Rb2CsNbO4 (space group Ama2) by r2SCAN meta-GGA -> electron effective mass 0.56 m₀
La-Bi compound LaBi<sub>2</sub> (space group P4/nmm, No. 129) by SevenNet-l3i5 (machine-learned potential) (remark: doubtful: it relaxed to a cell whose proportions differ from the given one's by over 8%; without LO-TO splitting) -> ω<sub>max</sub>(Γ) 111 cm^-1
C<sub>6</sub>H<sub>3</sub>Cl<sub>3</sub> (space group C2/c, No. 15), pressurized to 4 GPa by TASK -> electron effective mass 3.31 m₀
Mo-Ni compound Mo<sub>8</sub>Ni (space group I4/mmm, No. 139), constrained to the V<sub>8</sub>Ni lattice by r2SCAN+rVV10 -> theoretical bandgap 0.0 eV
Fe<sub>2</sub>S<sub>3</sub>N (space group C2/m, No. 12), C2/m-ordered, unlike-pair fraction 0% by BEEF-vdW (remark: doubtful: it includes the strain energy of another functional's geometry) -> energy relative to the ordered Pm structure -7.665 meV atom⁻¹
Cu5WSi4 (space group P4/mmm) by HSE06 hybrid DFT -> minimum optical phonon frequency ω<sub>min</sub> at the Γ point (imaginary modes negative) 50.03 cm^-1
tantalum platinum antimonide TaPt<sub>6</sub>Sb (space group P4/mmm, No. 123) by TM -> V/N 16 A^3/atom
potassium magnesium arsenide KMg<sub>4</sub>As<sub>3</sub> (space group R-3m, No. 166) by r2SCAN meta-GGA -> electron effective mass 0.17 m₀